Calculated properties

gold dialuminide [Fm-3m], freestanding [100]-oriented nanowire, 1.17 nm in diameter,, 36 atoms per repeat, as Al24Au12 by DFT-r2SCAN (remark: this method missed its lab check on elements' work functions; partly reconstructed from the ideal cut) -> work function 4.51 eV
magnesium monoxide, rhenium dopant on a magnesium site (ReMg), charge -1, no free-carrier scattering, 1e20 defects/cm³ by r2SCAN + T-matrix and Boltzmann transport (remark: this method missed its lab check on dopants that give free carriers; the defect's scattering is probably a little low) -> lattice thermal conductivity at 300 K (free paths limited by boundaries to 20 nm) 15.0 W/(m K), lattice thermal conductivity at 300 K (free paths limited by boundaries to 100 nm) 21.2 W/(m K), lattice thermal conductivity at 300 K (free paths limited by boundaries to 1000 nm) 26.4 W/(m K)
carborundum [F-43m], interstitial He at the C-core 90° Lomer dislocation, Burgers vector 1/2⟨110⟩, line along ⟨110⟩, glide plane (001), core structure: 5/7 ring, one defect per 12.3 Å of line by DFT-r2SCAN (remark: this method missed its lab check in Si; the crystal between the cell's cores is strongly sheared) -> binding energy to the dislocation (positive if they attract, Fermi level 0.34 eV above the valence band) 1.50 eV, binding energy to the dislocation (positive if they attract, Fermi level 1.66 eV above the valence band) 1.50 eV
tantalum heminitride [P-31m], potassium dopant on a tantalum site (KTa) by optB86b-vdW on r2SCAN geometries (remark: not checked against measurements) -> solution energy (against bulk K and bulk Ta) 5.09 eV
amorphous In-Zn oxide (In:Zn = 5:1), O atom (bonded to 3 In and 1 Zn; 3.42 Å from the defect) at an O vacancy (charge 0; the missing O was bonded to 3 In; nearest metals In at 1.6 Å, In at 1.7 Å, In at 2.0 Å and In at 3.8 Å) by DFT-r2SCAN (remark: not checked against measurements; a learned potential made the glass; with the core hole its sign may differ) -> initial-state O 1s binding-energy shift (relative to its element's mean in the defect-free film) 0.62 eV, initial-state O 1s binding-energy shift (relative to the same atom without the defect) -0.06 eV
Sc(OH)F(H2O)-OSc(OH)2(H2O) cluster model of Sc2O3 at the second transition state of Sc–O cleavage by HF(aq) with H3O⁺(aq), 3 further explicit waters, etchant at 1 mol/L, its parts already together, a path on which the metal first binds the new group; at this point: Sc-O breaks by B3LYP-D4/C-PCM -> magnitude of the imaginary frequency 94 cm-1
non-crystalline As2Se3, one CO molecule, at one cell's bottleneck, centred 2.27 Å from the nearest atom of the undisturbed glass, closest contact C to As 2.84 Å, at the transition state by r2SCAN+rVV10 (remark: a learned potential made the glass; one of the path's saddles is unconfirmed, so the barrier may be too low; a lower path may be missing) -> Bader charge of the molecule -0.14 e, bond length in the molecule 1.147 Å, largest displacement of an atom of the glass 1.07 Å, strain energy of the glass 0.43 eV
hafnium zirconate [Pc], rhodium dopant on a hafnium site (RhHf), polar orthorhombic phase, Hf and Zr in alternate (001) planes, charge +1, spin 1, about C1 symmetry, nucleus: Zr with 7 O at 2.03 to 2.33 Å, 3.4 Å from the atom with the most spin by DFT-HSE06 (remark: hardly checked against measurements for such a metal; the isotropic part is numerically unsure by about 3 MHz; the isotropic part lacks core polarization) -> principal ⁹¹Zr hyperfine value (smallest in size) -4.51 MHz, principal ⁹¹Zr hyperfine value (middle in size) -4.69 MHz, principal ⁹¹Zr hyperfine value (largest in size) -6.59 MHz
reaction H2O* + O* → 2 OH* on Ru/Si-terminated CsCl-type RuSi(110) precovered with 14.4 Si per nm², 0.97 nm² cell by rev-vdW-DF2 (remark: the surface itself rearranges) -> O-H distance in the transition state (breaking bond) 1.24 Å, H-O distance in the transition state (forming bond) 1.18 Å, magnitude of the transition state's imaginary frequency (rigid slab) 377 cm-1, net Bader charge on the adsorbate in the transition state -1.68 e, zero-point correction to the forward barrier -0.04 eV
alpha-aluminum(III) oxide, carbon dopant on an oxygen site complexed with an oxygen vacancy defect (CO–VO), net spin 1 μB at charge +1 and 0 μB at charge 0, in a metastable form at charge +1 by DD-r2SCAN -> mass-weighted displacement ΔQ between the charge states (+1/0) 1.51 amu^½ Å, largest displacement of an atom between the charge states (+1/0) 0.15 Å
the reaction Pt(MeCp)(CH3)2* → Pt(MeCp)(CH3)* + CH3* on Si-terminated PtSi(011) (axes b < a < c) by harmonic transition-state theory on optB88-vdW//rev-vdW-DF2 (remark: the same calculation in rev-vdW-DF2 missed its lab check on barriers) -> log10 of the forward rate constant in s⁻¹ (200 °C) 6.1, log10 of the forward rate constant in s⁻¹ (300 °C) 7.2, log10 of the forward rate constant in s⁻¹ (400 °C) 8.0, log10 of the backward rate constant in s⁻¹ (300 °C, per site at unit coverages) -3.7
amorphous In-Ga-O with In:Ga = 2:1, Ga atom (neighbours O at 1.86, 1.88, 1.91, 1.96 and 2.04 Å; nearest metal In at 2.99 Å; 1.99 Å from the defect) at an O vacancy (charge +2; the missing O was bonded to 2 In and 1 Ga; nearest metals Ga at 2.0 Å, In at 2.0 Å, In at 2.5 Å, In at 3.4 Å and In at 3.4 Å) by DFT-r2SCAN (remark: such values missed their lab check; a learned potential made the glass) -> quadrupole coupling C_Q of ⁷¹Ga -16.2 MHz, field-gradient asymmetry η 0.55